DFT results

MACE-MPA-0 (machine-learned potential) predicts that Ta2WRu (P4/mmm) has an isotropic shear modulus μ (Hill approximation) of 116.3 GPa, a Hill Young's modulus EH of 307.2 GPa, an elastic stiffness constant C11 of 465.7 GPa, an elastic stiffness constant C12 of 199.7 GPa, an elastic stiffness constant C13 of 191.2 GPa and an elastic stiffness constant C33 of 473.9 GPa.

PBEsol+D3(BJ) predicts that Na2BrCl (P4/mmm, No. 123) has an isotropic shear modulus μ (Hill approximation) of 16.76 GPa, a Hill Young's modulus EH of 42.43 GPa, an enthalpy of mixing ΔH_mix from the Fm-3m end members NaCl and NaBr of 12.59 meV atom⁻¹, an isotropic Poisson ratio (VRH) of 0.266, a longitudinal wave speed cL in a polycrystal of 4.234 km/s and a polycrystalline transverse sound velocity of 2.391 km/s.

DFT-PBE gives GaAlNP (R3m, No. 160) an isotropic shear modulus μ (Hill approximation) of 45.37 GPa, a Hill Young's modulus EH of 118.3 GPa, an elastic stiffness constant C11 of 152.2 GPa, an elastic stiffness constant C12 of 71.98 GPa, an elastic stiffness constant C13 of 59.77 GPa and an elastic stiffness constant C33 of 228.2 GPa.

PET-OMAD-S (machine-learned potential) gives HfZrSn2Se8 (C2/m, No. 12) an isotropic shear modulus μ (Hill approximation) of 20.47 GPa, a Hill Young's modulus EH of 51.46 GPa, a frequency of the highest optical mode at Γ in the computed cell of 230.8 cm-1 and an enthalpy of mixing ΔH_mix from the Imma end members ZrSnSe4 and HfSnSe4 of 0.160 meV atom⁻¹.

SevenNet-l3i5 (machine-learned potential) predicts that Mg4SnPbO8 (F-43m, No. 216) has an isotropic shear modulus μ (Hill approximation) of 50.37 GPa, a Hill Young's modulus EH of 132.7 GPa, a frequency of the highest optical mode at Γ in the computed cell of 657.1 cm-1, an enthalpy of mixing ΔH_mix from the Fd-3m end members Mg2PbO4 and Mg2SnO4 of 7.855 meV atom⁻¹, an isotropic Poisson ratio (VRH) of 0.318 and a longitudinal wave speed cL in a polycrystal of 5.894 km/s.

PET-MAD-S 1.6 (machine-learned potential) predicts that SnSe2 (Fd-3m, No. 227) has an isotropic shear modulus μ (Hill approximation) of 22.45 GPa, a Hill Young's modulus EH of 56.57 GPa, an elastic stiffness constant C11 of 58.94 GPa, an elastic stiffness constant C12 of 29.38 GPa, an elastic stiffness constant C44 of 29.72 GPa and an isotropic Poisson ratio (VRH) of 0.260.

MACE-MPA-0 (machine-learned potential) predicts that Ta3Nb4VC8 (Cm, No. 8) has an isotropic shear modulus μ (Hill approximation) of 79.67 GPa, a Hill Young's modulus EH of 219.9 GPa, a frequency of the highest optical mode at Γ in the computed cell of 590.4 cm-1, an isotropic Poisson ratio (VRH) of 0.380, a longitudinal wave speed cL in a polycrystal of 6.547 km/s and a polycrystalline transverse sound velocity of 2.881 km/s.

MACE-MPA-0 (machine-learned potential) predicts that ZrTi5O6 (P-6, No. 174) has an isotropic shear modulus μ (Hill approximation) of 54.26 GPa, a Hill Young's modulus EH of 147.8 GPa, a frequency of the highest optical mode at Γ in the computed cell of 423.3 cm-1 and an enthalpy of mixing ΔH_mix from the P-62m end members TiO and ZrO of 7.869 meV atom⁻¹.